Computed values

| formula | case | method | remark | isotropic ¹⁷O hyperfine coupling [MHz] | principal ¹⁷O hyperfine value (smallest in size) [MHz] | principal ¹⁷O hyperfine value (middle in size) [MHz] | principal ¹⁷O hyperfine value (largest in size) [MHz] |
|---|---|---|---|---|---|---|---|
| amorphous In-Ga-Zn oxide (In:Ga:Zn = 1:3:2) | O atom (neighbours Ga at 1.89 Å (which has 5 O), Ga at 1.92 Å (3 O), Zn at 1.96 Å (4 O), Zn at 2.25 Å (5 O); 3.26 Å from the defect) at an O vacancy holding one H (charge 0; as H on metal; the missing O was bonded to 2 Ga and 1 Zn; nearest metals Ga at 1.7 Å, Ga at 1.8 Å, Zn at 2.0 Å, Ga at 3.5 Å and Zn at 3.6 Å) | r2SCAN | not checked against measurements; a learned potential made the glass; this form is never the stable one in HSE06 | -38.8 | -29.6 | -29.7 | -57.3 |